Computed values

BLYP predicts that the point defect Ga<sub>Al</sub> (6-fold site) in Pt<sub>2</sub>Al<sub>3</sub> [P-3m1] (substitution level 1/27) has an electronic DOS in a window of about ±0.4 eV centered on the Fermi energy of 0.190 states/eV per atom.